Q: What does HSE06 give for a sheet of CdCl2 (space group R-3m) (4 layers)?
A: The electron affinity is 4.02 eV.